{"formula": "(20-21) GB in Ru", "xc": "r2SCAN (CP2K, on a learned potential's structure)", "specific resistance [fΩ m²]": 0.4991}